First-principles data

Crystal  Method  Remark  Result
one W atom on a free-standing octahedral (1T) TiS2 monolayer missing one S atom from its upper face  RPBE on r2SCAN+rVV10 geometries  not checked against measurements; a lower path may be missing; a trap on the path costs more to leave; assumes that the spin changes freely  permeation barrier through the sheet from the upper side, relative to the adsorption site where the atom lands 0.80 eV; crossing barrier from the lower face to the upper face, with the landed adatom as initial state 1.13 eV
one S atom on free-standing monolayer h-BN, four-atom hole around one N (that N and its three neighbours removed)  rev-vdW-DF2 on r2SCAN+rVV10 geometries  r2SCAN+rVV10 missed the one such barrier measured; bonds of the sheet break open; the top is no saddle, but the path's highest minimum; only between two bound sites, not for getting free; leaving the opening costs more; partly strain, at r2SCAN+rVV10's lattice constant  sheet-crossing barrier Eb referenced to the landing site 0.00 eV; energy barrier for crossing the sheet from the most stable site 0.03 eV